DFT results

## Ru2Al3 [I4/mmm], S trapped at a vacancy of Al, the lowest of the inequivalent Al sites, S next to 4 Ru and 5 Al
r²SCAN results
remark: not checked against measurements
binding energy E$_{b}$ between the vacancy and the S interstitial (zero-point vibrations omitted, positive if binding is favourable): 4.70 eV
E$_{b}$ of interstitial S to the vacancy (with ZPE, E$_{b}$ > 0 for attraction): 4.72 eV